Calculated properties

Bis(2,4-dimethylpentadienyl)ruthenium adsorbed on amorphous MoO3 with 4.1 OH per nm² (a model of molybdenum's native oxide) (1.46 nm² cell) was studied in r2SCAN+rVV10 (remark: a structure isn't fully relaxed; includes a surface proton's move; its electronic state is in doubt; one patch of a glass that a learned potential made), where its nearest-neighbour distance from the molecule's Ru to surface O equals 2.06 angstrom, its maximum Ru-C bond strain in the molecule on adsorption equals 6 % and its net Bader charge of the adsorbed molecule equals 1.68 e.
RuO4 adsorbed on a full inhibitor layer of pivalic acid (bound by tBuCOOH + OH* → C5H9O2* + H2O; 0.7 per nm²) on methylated a-SiO₂ representing SiOCH, with surface densities of 2.8 nm⁻² for Si-CH₃ and 1.4 nm⁻² for OH (supercell area of 1.45 nm²) was studied in r2SCAN+rVV10 (remark: one patch of a glass that a learned potential made; the slab may have a lower form), where its nearest-neighbour distance from the molecule's Ru to surface O equals 3.28 angstrom, its height of the precursor's Ru relative to the undisturbed layer's topmost non-H atom equals -3.2 angstrom and its net Bader charge of the adsorbed molecule equals -0.05 e.